{"compound": "OH-terminated α-cristobalite SiO2(101), 4.9 single SiOH/nm²", "system": "reaction O-HfCl3* + tBuOH → O-HfCl2(OtBu)* + HCl (co-reactant's ligand exchange; following O-H* + HfCl4 → O-HfCl3* + HCl; the grafted Hf is bonded to one O and one OH of the surface), A = 1.63 nm² per surface cell", "method": "r²SCAN+rVV10", "ZPE(TS) − ZPE(adsorbed state) [eV]": -0.08, "ΔZPE of the transition state relative to the separated reactants [eV]": -0.08, "zero-point correction to E_ads before reaction [eV]": 0.00, "zero-point vibrational contribution to the energy of reaction, from isolated reactants to isolated products [eV]": -0.16}
{"compound": "monoclinic HfO2(-111) hydroxylated to 2.3 bridged and 2.3 terminal OH groups/nm²", "system": "O atom (bonded to C, and to Hf of the surface) of intact adsorbed tBuCOOH, adsorbed at an areal density of 0.76/nm²", "method": "HSE06 ΔSCF on r²SCAN+rVV10 geometries", "remark": "not checked against measurements; at best metastable, as a reacted form is lower", "core-level O 1s binding-energy shift (relative to O bonded to C in gaseous tBuCOOH) [eV]": -0.59}
{"compound": "mono-Cl-terminated Si(111), one Cl per top-layer Si", "system": "etch step (*Si)2SiCl2 + F2(g) → (*Si)SiCl2F + *SiF (F2 breaking the Si-Si back bond; once the site has reacted with 1 Cl2), surface area of 1.15 nm² per cell", "method": "r²SCAN+rVV10", "remark": "a structure isn't fully relaxed; an adsorbed atom starts beneath the surface; includes the strain of a crowded layer", "Si-F distance at the transition state (a bond that the reaction forms, shorter of two) [Å]": 3.23, "Si-F distance at the transition state (a bond that the reaction forms, longer of two) [Å]": 3.68, "F-F interatomic distance at the saddle point, a bond the reaction breaks [Å]": 1.49, "Si-Si interatomic distance at the saddle point, a bond the reaction breaks [Å]": 2.50, "ν_imag of the transition state (lower bound) [cm⁻¹]": 176}
{"compound": "the gas-phase dissociative ionization e⁻ + BHI2 → BHI + I⁺ + 2 e⁻", "method": "B2GP-PLYP-D3(BJ)//ωB97X-D3(BJ)", "remark": "not checked against measurements", "thermodynamic threshold energy at 0 K [eV]": 13.77}
{"compound": "gas-phase reaction As(OiPr)3 + NH3 → As(NH2)(OiPr)2 + iPrOH", "method": "ωB97M-V//PBE0-D3(BJ)", "remark": "not checked against measurements", "reaction enthalpy ΔHr at T = 298 K [kJ mol⁻¹]": 31.8, "ΔG (298 K, 1 bar) [kJ mol⁻¹]": 21, "ΔG (500 K, 1 bar) [kJ mol⁻¹]": 11, "ΔG (700 K, 1 bar) [kJ mol⁻¹]": 0.0}
{"compound": "elemental potassium", "space_group": "Im-3m", "system": "relaxed using the r2SCAN functional", "method": "PBEsol + Boltzmann transport with a constant mean free path", "remark": "the same calculation in r2SCAN missed its lab check", "ordinary RH at 295 K (low-field limit, negative if electron-like) [×10⁻¹⁰ m³/C]": -4.78}
{"compound": "bare TiN(100) vs. a-Al2O3, σ(OH) = 7.2 nm⁻²", "system": "initial uptake of MoO2Br2 with no inhibitor, precursor gas at 10 Pa", "method": "transition-state theory on optB88-vdW//r²SCAN+rVV10 (no better than guessing on published processes)", "remark": "r2SCAN+rVV10 missed its lab check on sticking probabilities; first steps on ideal surfaces, not a film's selectivity; one patch of a glass that a learned potential made; the slab has a lower form; this approach missed its lab check on selectivity; uptake on TiN(100) may be too high", "log10(rate on TiN(100) / rate on Al2O3) at 250 °C": 0.0, "log10(rate on TiN(100) / rate on Al2O3) at 400 °C": 0.0, "log10(rate on TiN(100) / rate on Al2O3) at 550 °C": 0.1}
{"compound": "amorphous Si3N4 with 4.3 NH2 and 4.3 NH per nm²", "system": "etch step (*N)3Si(NH2) + HF(g) → (*N)2SiF(NH2) + *NH (HF breaking the Si-N back bond, with a neighbouring group of the surface as the proton's relay), at the Si that starts bonded to N at 1.73, N at 1.73, N at 1.79 and N at 1.79 Å, whose 1.79 Å bond breaks, 1.16 nm² cell", "method": "r²SCAN+rVV10", "remark": "not checked against measurements; its edge-sharing tetrahedra may be unusually reactive; one patch of a glass that a learned potential made; one site of one small amorphous model; the surface is metastable, as it has a lower form", "energy of reaction (infinitely separated reactants to product) [eV]": -2.14}
{"compound": "amorphous InGaZnO4", "system": "O atom (bonded to 1 In, 1 Ga and 2 Zn; 2.39 Å from the defect) at an O vacancy holding one H (charge +1; as H on metal; the missing O was bonded to 1 In, 2 Ga and 1 Zn; nearest metals Zn at 2.0 Å, Ga at 2.2 Å, In at 2.3 Å, Zn at 3.3 Å and Ga at 3.4 Å)", "method": "HSE06 on r²SCAN geometries", "remark": "such values missed their lab check; a learned potential made the glass; includes a lasting rearrangement of the glass", "NQCC C_Q for ¹⁷O [MHz]": 3.80}
{"compound": "PSG with a 1:8 P:Si atomic ratio (modeled as Si32P4O74)", "system": "reaction Si-O + H2 → Si-H + H-O of one molecule with one Si-O bond, at one 1.63 Å bond picked for a low product, with the attacked Si bonded to 4 O, and the leaving O to 2 Si at an angle of 156° to the bond, at the transition state", "method": "r²SCAN+rVV10", "remark": "the glass is a bond-switching model", "imaginary-mode wavenumber with the rest of the host held rigid [cm⁻¹]": 948, "d(Si–O) between the attacked and leaving atoms [Å]": 1.98, "distance between the attacked Si and the attacking H of the molecule [Å]": 1.65, "distance between the attacking H of the molecule and the transferred H [Å]": 1.02, "distance between the leaving O and the transferred H [Å]": 1.19}
{"compound": "first transition state in the aqueous oxidation of the Ge-Si bond of GeH(SiH3)(OH)-SiH3 (a cluster model of SiGe) by HO2⁻", "system": "3 further explicit waters, etchant at 1 mol/L, multistep oxidation; at this point: Si-O forms", "method": "ωB97M-V/SMD//B3LYP-D4", "remark": "the vibrations don't confirm a saddle", "WBI of the Ge–Si bond to the leaving group": 0.97, "IAO net charge q(Ge) of the central atom [e]": 0.48, "q_IAO(leaving Si) [e]": 0.43}
{"compound": "the reaction COH* → CO* + H* on Si-terminated MnP-type RhSi(011) (axes b < a < c)", "method": "r²SCAN+rVV10//rev-vdW-DF2", "remark": "the same calculation in rev-vdW-DF2 missed its lab check", "Ea from the adsorbed reactant [eV]": 0.40}
{"compound": "CCCCO adsorbed on Ru(10-11)", "method": "rev-vdW-DF2", "remark": "this method missed its lab check", "formation energy w.r.t. CH4(g) + H2O(g) + H2(g) [eV]": 5.16}
{"compound": "GeH(GeH3)2–H + HF reaction in water (Ge–H cleavage, germanium cluster model)", "system": "4 more waters included explicitly, 1 mol dm⁻³ etchant, proceeds directly with no adduct", "method": "r²SCAN-D4/SMD//B3LYP-D4", "remark": "this method missed its lab check; ωB97M-V's barriers for Ge and SiGe are far above those from measured etch rates", "maximum Gibbs energy rise from the reactants or any minimum to a later transition state at 25 °C [kJ mol⁻¹]": 125.8, "log10 k (Eyring, per bond, k in s⁻¹, 25 °C, 1 M etchant)": -9.2}
{"compound": "the gas-phase reaction Zr(MeCp)(OiPr)3 → Zr(MeCp)H(OiPr)2 + Me2CO", "method": "ωB97M-V", "remark": "not checked against measurements; the saddle lies below the separated products", "single-step enthalpy barrier at 298 K [kJ mol⁻¹]": 183.1, "single-step Gibbs free energy barrier at 298 K and 1 bar [kJ mol⁻¹]": 192, "single-step Gibbs free energy barrier at 500 K and 1 bar [kJ mol⁻¹]": 196, "single-step Gibbs free energy barrier at 700 K and 1 bar [kJ mol⁻¹]": 200, "single-step entropy of activation, ΔS‡, at 298 K and 1 bar [J/(mol K)]": -30}
{"compound": "second intermediate in the aqueous cleavage of the B-O bond of B(OH)F-OSi(OH)3 (a cluster model of borosilicate glass) by HF", "system": "3 further explicit waters, etchant at 1 mol/L, associative path; at this point: adduct", "method": "ωB97M-V/SMD//B3LYP-D4", "WBI of the B–O bond to the leaving group": 0.57, "IAO net charge q(B) of the central atom [e]": 1.04, "q_IAO(leaving O) [e]": -0.78}
{"compound": "hydrolysis of Si(OH)F2–OSiH3 (a cluster mimicking SiO2) at the Si–O bond promoted by HF(aq)", "system": "plus 3 explicit H2O, etchant conc. 1 M, proceeding associatively", "method": "PBE0-D3(BJ)/SMD//B3LYP-D4", "remark": "this method missed its lab check; the change with temperature is unreliable", "log10 k (Eyring, per bond, k in s⁻¹, 80 °C, 1 M etchant)": 3.3}
{"compound": "rutile cell of 8 TiO2 formula units in which tin replaces 1 of the titanium atoms", "system": "(001) film, 0% epitaxial strain, C2/m structure", "method": "r²SCAN+rVV10", "remark": "not checked against measurements", "fraction of O character at the top of the valence band": 0.98, "Ti-projected weight of the conduction band edge": 0.93, "O-projected weight of the conduction band edge": 0.06}
{"compound": "substrate-free Hf0.5Zr0.5O2 film 7 cation layers thick, cut parallel to the (011) plane of the monoclinic P21/c crystal", "system": "interleaved Hf and Zr atomic planes, adsorbate-free", "method": "one-shot HSE06 on r²SCAN+rVV10 orbitals and geometries", "remark": "not checked against measurements; the k-mesh can miss a band edge", "ionization potential (IP) at the face with the higher vacuum level [eV]": 7.20, "E_vac − E_VBM at the surface with the lower E_vac [eV]": 6.80, "EEA on the high-vacuum-level side of the film [eV]": 2.06, "EEA on the low-vacuum-level side of the slab [eV]": 1.66, "calculated electronic band gap (counting any surface states) [eV]": 5.1}
{"compound": "bare Mo(110)", "system": "MoO2Cl2 adsorbed on a full inhibitor layer of 3-hexyne (bound by hexyne → C6H9* + ½ H2; 3.3 per nm²), less one molecule per cell,, 1.54 nm² cell", "method": "transition-state theory on optB88-vdW//r²SCAN+rVV10", "remark": "not checked against measurements; with estimated vibrations", "Arrhenius desorption activation energy of the intact molecule at 400 °C [eV]": 3.98, "base-10 logarithm of the rate constant for desorption of the intact molecule in s⁻¹ at 250 °C": -20.2, "base-10 logarithm of the rate constant for desorption of the intact molecule in s⁻¹ at 400 °C": -11.6, "base-10 logarithm of the rate constant for desorption of the intact molecule in s⁻¹ at 550 °C": -6.2}
{"compound": "InGaZnO4 (R3m) with Sn on 11.1% of the Ga sites (1.4×10²¹ cm⁻³)", "system": "crystal with Ga and Zn in separate layers, periodic array of neutral dopants, at the undoped r2SCAN lattice, no spin-orbit coupling", "method": "HSE06 on r²SCAN geometries", "remark": "this method missed its lab check", "band-filling shift of the absorption edge for as many electrons in the rigid bands of the dopant-free host [eV]": 1.341, "electron effective mass from the plasma frequency (undoped host, rigid bands, same n) [m_0]": 0.455, "rigid-band unscreened plasma energy of the pristine host at equal electron density [eV]": 2.03}
{"compound": "gaseous TiCl(OH)2⁻", "system": "anion of: chlorodihydroxotitanium", "method": "ωB97M-V//ωB97X-D3(BJ)", "remark": "a ground state's spin is unsure", "ground state multiplicity M": 3}
{"compound": "OH/4H-SiC(0001) (one adsorbate on each top Si) after OH → F substitution at 12.2 nm⁻²", "system": "surface area of 0.98 nm² per cell", "method": "r²SCAN+rVV10", "remark": "a rebuilt layer, which a real surface needn't reach; on the hexagonally stacked one of this polytype's two terraces; the starting surface has a lower form", "no. of broken back bonds (whole cell)": 12}
{"compound": "the gas-phase reaction ZnH(iBu) → ZnH2 + Me2C=CH2", "method": "transition-state theory on PBE0-D3(BJ)", "remark": "not checked against measurements", "log10(k∞/s⁻¹) at 200 °C": -5.5, "log10(k∞/s⁻¹) at 300 °C": -2.2, "log10(k∞/s⁻¹) at 400 °C": 0.2}